DFT results

We ran LAK on r2SCAN geometries on an In atom (neighbours O at 2.07, 2.14, 2.32 and 2.52 Å; H at 1.69 Å; nearest metal Zn at 3.17 Å; 1.69 Å from the defect) at an O vacancy holding two H (charge 0; as two H on metals; the missing O was bonded to 2 In and 2 Zn; nearest metals In at 2.0 Å, Zn at 2.2 Å, In at 2.3 Å, Zn at 2.5 Å and Zn at 3.5 Å) in amorphous InGaZnO4 of low density (5.53 g/cm³) (remark: such values missed their lab check, which had only other elements; a learned potential made the glass) and found that its ¹¹⁵In NMR quadrupolar coupling parameter C_Q is -603 MHz and its asymmetry parameter η of the electric field gradient tensor is 0.50.